Simulation summary

crystal	symmetry	system	theory	remark	result
orthorhombic thulium orthochromite(121) surface	-	-	band alignment (HSE06, as a correction to r2SCAN+U+rVV10)	-	limiting barrier from GaAs by HSE06 1.40 eV
CaLaMgO6Ta(010) surface	Pc, monoclinic	-	band alignment (HSE06, as a correction to r2SCAN+rVV10)	-	limiting barrier from GaAs by HSE06 2.09 eV; barrier for holes from GaAs by HSE06 at the most stable face 2.35 eV; barrier for electrons from GaAs by HSE06 at the most stable face 2.09 eV
N3TaZn2(100) surface	Cmc21, orthorhombic	-	band alignment (HSE06, as a correction to r2SCAN+rVV10)	-	limiting barrier from GaAs by HSE06 0.99 eV; barrier for holes from GaAs by HSE06 at the most stable face 1.05 eV; barrier for electrons from GaAs by HSE06 at the most stable face 0.99 eV
AgTbTe2(001) surface	P-421m, tetragonal	-	band alignment (HSE06, as a correction to r2SCAN+rVV10)	4f levels left out	limiting barrier from GaAs by HSE06 -0.05 eV; barrier for holes from GaAs by HSE06 at the most stable face -0.05 eV; barrier for electrons from GaAs by HSE06 at the most stable face 0.09 eV
LiHgAsO4	I-4	(100) surface	band alignment (HSE06, as a correction to r2SCAN+rVV10)	-	limiting barrier from GaAs by HSE06 -1.70 eV; barrier for holes from GaAs by HSE06 at the most stable face 3.54 eV; barrier for electrons from GaAs by HSE06 at the most stable face -1.70 eV